DFT results

Crystal; Theory; Remark; Activation energy from the adsorbed reactant [eV]; Apparent activation energy relative to the gas-phase reactant [eV]
loss of one H atom from adsorbed SiH₄ to the Ni/Si-terminated NiSi(111) surface, leaving SiH₃* and H*; r²SCAN+rVV10//rev-vdW-DF2; "the same calculation in rev-vdW-DF2 missed its lab check; the saddle is mainly another motion than the bond's breaking"; 0.15; -0.13